Zr3Ge (P42/n) / r²SCAN / one-dimensional rms displacement of Zr atoms at 298 K: 0.077 Å / one-dimensional rms displacement of Ge atoms at 298 K: 0.073 Å
Al2SiTe (I-42d) / r²SCAN+rVV10 / one-dimensional rms displacement of Al atoms at 298 K: 0.106 Å / one-dimensional rms displacement of Si atoms at 298 K: 0.099 Å / one-dimensional rms displacement of Te atoms at 298 K: 0.096 Å
tetragonal SrAl4Sb2O12 (I4/m) / r²SCAN / one-dimensional rms displacement of Sr atoms at 298 K: 0.114 Å / one-dimensional rms displacement of Al atoms at 298 K: 0.060 Å / one-dimensional rms displacement of Sb atoms at 298 K: 0.052 Å / one-dimensional rms displacement of O atoms at 298 K: 0.068 Å
orthorhombic yttrium aluminum titanium oxide YAlTiO5 (Pbam) / r²SCAN / one-dimensional rms displacement of Y atoms at 298 K: 0.062 Å / one-dimensional rms displacement of Al atoms at 298 K: 0.060 Å / one-dimensional rms displacement of Ti atoms at 298 K: 0.056 Å / one-dimensional rms displacement of O atoms at 298 K: 0.072 Å
HfTiO4 (P2/c) / r²SCAN / one-dimensional rms displacement of Hf atoms at 298 K: 0.058 Å / one-dimensional rms displacement of Ti atoms at 298 K: 0.059 Å / one-dimensional rms displacement of O atoms at 298 K: 0.072 Å
tetragonal silver copper indium selenide AgCuIn2Se4 (I-42m) / r²SCAN+rVV10 / one-dimensional rms displacement of Ag atoms at 298 K: 0.186 Å / one-dimensional rms displacement of Cu atoms at 298 K: 0.154 Å / one-dimensional rms displacement of In atoms at 298 K: 0.121 Å / one-dimensional rms displacement of Se atoms at 298 K: 0.123 Å
orthorhombic TlSrPS4 (Pnma) / r²SCAN+rVV10 / one-dimensional rms displacement of Tl atoms at 298 K: 0.176 Å / one-dimensional rms displacement of Sr atoms at 298 K: 0.138 Å / one-dimensional rms displacement of P atoms at 298 K: 0.118 Å / one-dimensional rms displacement of S atoms at 298 K: 0.141 Å
orthorhombic YCrGeO5 (Pbam) / r²SCAN+U / one-dimensional rms displacement of Y atoms at 298 K: 0.062 Å / one-dimensional rms displacement of Cr atoms at 298 K: 0.054 Å / one-dimensional rms displacement of Ge atoms at 298 K: 0.054 Å / one-dimensional rms displacement of O atoms at 298 K: 0.074 Å